* C₁₆H₁₇F₃N₂O₂ in P1̄, triclinic: r2SCAN+rVV10 electrons per atom (filled shells, C 2p) 2.7, band centre from the valence band top (filled shells, C 2p) -5.28 eV, electrons per atom (filled shells, H 1s) 0.7, band centre from the valence band top (filled shells, H 1s) -5.59 eV, electrons per atom (filled shells, O 2p) 4.6, band centre from the valence band top (filled shells, O 2p) -3.54 eV
* Nb2Ru2In in Cmcm: r2SCAN electrons per atom (filled shells, In 5p) 2.2, band centre from the Fermi level (filled shells, In 5p) -3.55 eV